{"formula": "TaCo2Si2", "sg": "I4/mmm", "xc": "PBEsol", "lowest optical phonon at the zone centre (negative if imaginary) [cm⁻¹]": 128.5, "resistivity from phonons at 300 K (in the basal plane) [μΩ cm]": 19.56, "resistivity from phonons at 300 K (along c) [μΩ cm]": 8.156, "electron-phonon coupling constant λ": 0.226, "electrons' mean free path at 300 K [nm]": 9.102}
{"formula": "lithium peroxide (LiO)", "sg": "P42/mnm", "case": "+0.8% uniaxial strain parallel to [100]", "xc": "r2SCAN", "lowest optical phonon at the zone centre (negative if imaginary) [cm⁻¹]": 123.5}